First-principles data

formula, symmetry, method, alloy formation enthalpy from the Cmm2 parent compounds GaAl3N2As2 and GaAl3P2As2 [meV/atom]
GaAl3PNAs2, Cm, SCAN+rVV10, 26.80